Simulation summary

crystal & symmetry & system & functional & average DOS within approximately ±0.2 eV of the Fermi level [states/eV per atom] & mean magnitude of the group velocity on the Fermi surface [10⁵ m/s] \\
\hline
BiZr2Sb & R3m & -2.25% uniaxial strain along [0001] & r2SCAN+SOC & 0.284 & 2.829 \\